YCu6In6 (Immm) | RPBE (remark: +0.88 eV on another face) | RPBE adsorption energy difference (COOH minus HCOO): 1.454 eV